A free-standing 4.03 nm thick (111) film of elemental silver (space group Fm-3m) (17 atomic layers) was studied in r²SCAN (remark: not checked against measurements), where its formation energy per atom relative to the parent bulk crystal at 0 K equals 0.049 eV/atom and its (E − E_bulk)/A at 0 K (A the nominal surface area) equals 0.91 J m⁻².
Interstitial H (charge -1; 1.1 Å into the amorphous Si3N4 from the interface; nearest its centre are H at 0.0 Å, Si at 1.5 Å and Si at 2.2 Å) in a stack of Si(001)–Si3N4 interface was studied in PBEsol on HSE06 geometries (remark: atoms' shifts narrowly missed their lab check; one small model of the interface), where its defect-induced initial-state Si 2p core-level shift for one atom 3.2 Å from the defect center equals -0.61 eV, its defect-induced initial-state N 1s core-level shift for one atom 3.3 Å from the defect center equals -0.55 eV, its defect-induced initial-state Si 2p core-level shift for one atom 3.4 Å from the defect center equals -0.23 eV and its defect-induced initial-state Si 2p core-level shift for one atom 3.5 Å from the defect center equals -0.31 eV.